theta-aluminum(III) oxide, missing Al atom adjacent to a Hf dopant on an Al site, lowest formation energy configuration for each q
functional: DD-r2SCAN
remark: the spin is unsure; the supercell may bias an open shell's anisotropy; not checked against measurements
slope of the formation energy with tensile biaxial strain in the (001) plane (charge 0): -147 meV/%
slope of the formation energy with tensile strain under uniaxial stress along [100] (charge 0): -202 meV/%

rutile tin(IV) oxide [P4_2/mnm, no. 136], missing Sn atom adjacent to a Nb dopant on a Sn site, lowest formation energy configuration for each q
functional: r²SCAN
remark: the supercell may bias an open shell's anisotropy; not checked against measurements
slope of the formation energy with tensile biaxial strain in the (001) plane (charge -2, Fermi level at the valence band top): -170 meV/%
slope of the formation energy with tensile strain under uniaxial stress along [100] (charge -2, Fermi level at the valence band top, minimum over orientations): -44 meV/%
slope of the formation energy with tensile strain under uniaxial stress along [100] (charge -2, Fermi level at the valence band top, maximum over orientations): -24 meV/%

MgO [Fm-3m], Sc on Mg's site next to Ti on Mg's site, in its lowest form at each charge
functional: DD-r2SCAN
remark: the supercell may bias an open shell's anisotropy; not checked against measurements
slope of the formation energy with tensile biaxial strain in the (001) plane (charge +1, Fermi level at the valence band top, minimum over orientations): -130 meV/%
slope of the formation energy with tensile biaxial strain in the (001) plane (charge +1, Fermi level at the valence band top, maximum over orientations): -129 meV/%
slope of the formation energy with tensile strain under uniaxial stress along [110] (charge +1, Fermi level at the valence band top, minimum over orientations): -74 meV/%
slope of the formation energy with tensile strain under uniaxial stress along [110] (charge +1, Fermi level at the valence band top, maximum over orientations): -47 meV/%

alpha-quartz SiO2 [P3221], C on O's site next to interstitial K, in its lowest form at each charge
functional: DD-r2SCAN
remark: the supercell may bias an open shell's anisotropy; not checked against measurements
slope of the formation energy with tensile biaxial strain in the (001) plane (charge 0): -134 meV/%
slope of the formation energy with tensile strain under uniaxial stress along [100] (charge 0, minimum over orientations): -79 meV/%
slope of the formation energy with tensile strain under uniaxial stress along [100] (charge 0, maximum over orientations): -21 meV/%

zircon (ZrSiO4), missing Si atom adjacent to a F dopant on an O site, lowest formation energy configuration for each q
functional: HSE
remark: the supercell may bias an open shell's anisotropy; not checked against measurements
slope of the formation energy with tensile biaxial strain in the (001) plane (charge 0): -78 meV/%
slope of the formation energy with tensile strain under uniaxial stress along [100] (charge 0, minimum over orientations): -80 meV/%
slope of the formation energy with tensile strain under uniaxial stress along [100] (charge 0, maximum over orientations): 5 meV/%

beta-gallium sesquioxide [C2/m, no. 12], Li dopant on a Ga site adjacent to a Hf dopant on a Ga site, lowest formation energy configuration for each q
functional: HSE
remark: the supercell may bias an open shell's anisotropy; not checked against measurements
slope of the formation energy with tensile biaxial strain in the (001) plane (charge 0): -155 meV/%
slope of the formation energy with tensile strain under uniaxial stress along [100] (charge 0): -45 meV/%

CaF2 [Fm-3m], Na on Ca's site next to Na on Ca's site, in its lowest form at each charge
functional: HSE
remark: the spin is unsure; the supercell may bias an open shell's anisotropy; not checked against measurements
slope of the formation energy with tensile biaxial strain in the (001) plane (charge 0, minimum over orientations): -109 meV/%
slope of the formation energy with tensile biaxial strain in the (001) plane (charge 0, maximum over orientations): -9 meV/%
slope of the formation energy with tensile strain under uniaxial stress along [110] (charge 0, minimum over orientations): -41 meV/%
slope of the formation energy with tensile strain under uniaxial stress along [110] (charge 0, maximum over orientations): -2 meV/%

monoclinic ZrO2 [P21/c], N on O's site next to Y on Zr's site, in its lowest form at each charge
functional: HSE
remark: the supercell may bias an open shell's anisotropy; not checked against measurements
slope of the formation energy with tensile biaxial strain in the (001) plane (charge +3, Fermi level at the valence band top): -45 meV/%
slope of the formation energy with tensile strain under uniaxial stress along [100] (charge +3, Fermi level at the valence band top): -29 meV/%

rhombohedral LaAlO3 [R-3c], Cr on Al's site, in its lowest form at each charge
functional: r²SCAN
remark: rough, as the host's stress is far from linear; the supercell may bias an open shell's anisotropy; not checked against measurements
slope of the formation energy with tensile biaxial strain in the (001) plane (charge 0): -96 meV/%
slope of the formation energy with tensile strain under uniaxial stress along [100] (charge 0): -21 meV/%

cubic yttrium sesquioxide [Ia-3, no. 206], Ge dopant on an Y site adjacent to a F dopant on an O site, lowest formation energy configuration for each q
functional: HSE
remark: the supercell may bias an open shell's anisotropy; not checked against measurements
slope of the formation energy with tensile biaxial strain in the (001) plane (charge -1, Fermi level at the valence band top, minimum over orientations): -101 meV/%
slope of the formation energy with tensile biaxial strain in the (001) plane (charge -1, Fermi level at the valence band top, maximum over orientations): -44 meV/%
slope of the formation energy with tensile strain under uniaxial stress along [110] (charge -1, Fermi level at the valence band top, minimum over orientations): -61 meV/%
slope of the formation energy with tensile strain under uniaxial stress along [110] (charge -1, Fermi level at the valence band top, maximum over orientations): 15 meV/%

monoclinic HfO2 [P21/c], Ca on Hf's site next to Nb on Hf's site, in its lowest form at each charge
functional: r²SCAN
remark: the supercell may bias an open shell's anisotropy; not checked against measurements
slope of the formation energy with tensile biaxial strain in the (001) plane (charge -2, Fermi level at the valence band top): -185 meV/%
slope of the formation energy with tensile strain under uniaxial stress along [100] (charge -2, Fermi level at the valence band top): -127 meV/%

HfZrO4 (hafnium zirconate) [Pc, no. 7], La dopant on a Zr site adjacent to a C dopant on an O site, ordered phase of the alloy, minimum-energy defect configuration at each q
functional: DD-r2SCAN
remark: the supercell may bias an open shell's anisotropy; not checked against measurements
slope of the formation energy with tensile biaxial strain in the (001) plane (charge 0): -246 meV/%
slope of the formation energy with tensile strain under uniaxial stress along [100] (charge 0): -97 meV/%